Simulation summary

formula, space group, system, theory, "relative coherence contribution to the lattice thermal conductivity at 300 K (BTE, r2SCAN+U, mass of one element modified) [%]", "proportion of heat-carrying phonon scattering caused by 4-phonon interactions at 300 K (Peierls-Boltzmann equation, r2SCAN with a Hubbard U correction, one element assigned a different mass) [%]", "mean free path above which phonons carry half of the heat at 300 K (Boltzmann transport equation, r²SCAN+U, altered mass for one element) [nm]"
lanthanum cobalt oxide (LaCo₃O₆), "C2/m, No. 12", "temperature: 300, mass of: La, mass: 21.0", "Boltzmann equation in r²SCAN+U, with La's mass set to 21", 1, 2, 64.1